Calculated properties

With HSE06 on r2SCAN geometries, we obtain for a Ga atom (bonded to 5 O; 3.12 Å from the defect) at an O vacancy holding two H (charge 0; as two H on metals; the missing O was bonded to 2 Ga and 1 Zn; nearest metals Ga at 1.7 Å, Ga at 1.9 Å, Zn at 2.0 Å, Zn at 3.0 Å and Ga at 3.1 Å) in amorphous GaZnO_x (Ga/Zn = 2/1) (remark: such values missed their lab check; a learned potential made the glass) a gallium-71 quadrupolar coupling C_Q of 20.6 MHz.